## CrMn<sub>2</sub>AlB<sub>4</sub> (Pmmm, #47), (111) surface plane
r²SCAN results
work function: 4.8 eV

## V<sub>5</sub>SiC<sub>2</sub> (Immm, #71), (011) surface plane
r²SCAN results
work function: 4.1 eV

## CuAu6Zn2 (P42/mnm), (201) surface
r²SCAN results
work function: 4.9 eV

## NiAs-type CrSb (P63/mmc), (10-12) surface
r²SCAN results
work function: 4.5 eV

## DyPtAs (P6<sub>3</sub>/mmc, #194), (11-28) surface plane
r²SCAN results
work function: 4.0 eV

## Hf<sub>3</sub>Al<sub>2</sub>N (P4<sub>1</sub>32, #213), (211) surface plane
r²SCAN results
work function: 3.5 eV

## HfTi<sub>2</sub>C<sub>2</sub> (R-3m, #166), (01-18) surface plane
r²SCAN results
work function: 3.5 eV

## Fe<sub>2</sub>Co<sub>3</sub>Ga (P-3m1, #164), (01-12) surface plane
r²SCAN results
work function: 4.8 eV

## Ca<sub>8</sub>Mn<sub>3</sub>N<sub>8</sub> (C2/m, #12), (11-1) surface plane
r²SCAN results
work function: 2.1 eV

## Zr<sub>6</sub>O<sub>2</sub>N (P-31m, #162), (2-1-11) surface plane
r²SCAN results
work function: 3.6 eV

## BaCuSb<sub>2</sub> (Cmcm, #63), (001) surface plane
r2SCAN+rVV10 results
work function: 3.8 eV

## Hf<sub>4</sub>Cd<sub>2</sub>O (C2/m, #12), (10-1) surface plane
r²SCAN results
work function: 4.2 eV

## V<sub>2</sub>Cu<sub>3</sub>Sb<sub>4</sub> (P6<sub>3</sub>/mmc, #194), (21-30) surface plane
r²SCAN results
work function: 4.7 eV

## Y<sub>3</sub>GaO (Cmcm, #63), (130) surface plane
r2SCAN+rVV10 results
work function: 3.3 eV

## Ta<sub>3</sub>Sn (Pm-3n, #223), (100) surface plane
r2SCAN+rVV10 results
work function: 4.1 eV

## MnP-type iron arsenide (Pnma, #62), (011) surface plane
r²SCAN results
work function: 4.9 eV

## CeZnGeO (P4/nmm), (103) surface
r²SCAN results
work function: 3.9 eV

## Nb2Mo (I4/mmm), (213) surface
r²SCAN results
work function: 3.8 eV

## Rh3B (Pnma), (031) surface
r²SCAN results
work function: 5.2 eV

## WOs<sub>3</sub> (P6<sub>3</sub>/mmc, #194), (10-13) surface plane
r2SCAN+rVV10 results
work function: 4.8 eV

## Ti<sub>6</sub>Pd<sub>7</sub>Al<sub>16</sub> (Fm-3m, #225), (100) surface plane
r²SCAN results
work function: 4.5 eV

## Nd<sub>2</sub>SiS (Cmcm, #63), (111) surface plane
r2SCAN+rVV10 results
work function: 2.9 eV

## Ti<sub>2</sub>SiAs<sub>3</sub> (P-4m2, #115), (001) surface plane
r²SCAN results
work function: 5.3 eV

## Cu2TiAl (Fm-3m), (331) surface
r²SCAN results
work function: 4.1 eV